Simulation summary

NaLiZnO2 [P3m1], -3.6% uniaxial strain along [0001], other dimensions held
functional: vdW-DF
hole eff. mass (directional harmonic avg.): 1.208 m₀
E_strained − E_unstrained: 5.904 meV per atom
axial stress under uniaxial loading (tensile positive): -4.585 GPa